Q: What does LAK on r2SCAN geometries give for an O atom (neighbours Ga at 1.87 Å (which has 4 O), Zn at 2.02 Å (4 O), Zn at 2.05 Å (4 O), Ga at 2.13 Å (4 O); 2.53 Å from the defect) at an O vacancy holding two H (charge 0; as two H on metals; the missing O was bonded to 2 In, 1 Ga and 1 Zn; nearest metals Ga at 1.7 Å, Zn at 2.1 Å, In at 2.5 Å, In at 2.8 Å and Ga at 2.9 Å) in a-InGaZnO4 (low density, 5.53 g/cc) (remark: such values missed their lab check; a learned potential made the glass; the sign means little, as η is near 1)?
A: The quadrupole coupling C_Q of ¹⁷O is 2.63 MHz and the field-gradient asymmetry η is 0.94.